DFT results

[rev-vdW-DF2] MgP2SnS6 [C2], freestanding sheet, N = 2 layers: cleavage energy Ecl = 0.3 J m-2
[PET-OMat-S+D3(BJ) (machine-learned potential)] Ga3Te2Se [Cm], freestanding sheet, N = 2 layers: cleavage energy Ecl = 0.3 J m-2
[PBE+D3(BJ)] Ga2TeSe [P63mc], sheet, 2 layers: cleavage energy Ecl = 0.3 J m-2
[PBE+D3(BJ)] Ce2TeI2 [R-3m], freestanding sheet, N = 2 layers: cleavage energy Ecl = 0.3 J m-2
[rev-vdW-DF2] PbSnO2 [P4mm], freestanding sheet, N = 3 layers: cleavage energy Ecl = 0.7 J m-2
[LDA] rhombohedral GeSe [R3m], freestanding sheet, N = 2 layers: cleavage energy Ecl = 0.9 J m-2
[PET-OMat-S+D3(BJ) (machine-learned potential)] GeP [C2/m], sheet, 2 layers: cleavage energy Ecl = 0.4 J m-2
[PBE+D3(BJ)] InGaSe2 [P-3m1], freestanding sheet, N = 4 layers: cleavage energy Ecl = 0.3 J m-2
[LDA] 3R-NbSe2, freestanding sheet, N = 4 layers: cleavage energy Ecl = 0.3 J m-2
[PBE+D3(BJ)] GaAlTe2 [P3m1], freestanding sheet, N = 2 layers: cleavage energy Ecl = 0.3 J m-2
[PBE+D3(BJ)] Bi2InSbS2Te4 [Pm], freestanding sheet, N = 2 layers: cleavage energy Ecl = 0.4 J m-2
[PBE+D3(BJ)] HfZrSe2Te2 [Pm], sheet, 1 layer: cleavage energy Ecl = 0.5 J m-2
[PET-MAD-S 1.6+D3(BJ) (machine-learned potential)] 4H-SnSe2 [P63mc], freestanding sheet, N = 2 layers: cleavage energy Ecl = 0.3 J m-2
[r2SCAN+rVV10] graphite (C) [P63/mmc], sheet, 3 layers: cleavage energy Ecl = 0.5 J m-2
[PBE+D3(BJ)] AuBiAsCl [R3m], freestanding sheet, N = 3 layers: cleavage energy Ecl = 0.6 J m-2
[PBE+D3(BJ)] GeCrTe3 [R-3], freestanding sheet, 1L nanosheet: cleavage energy Ecl = 0.4 J m-2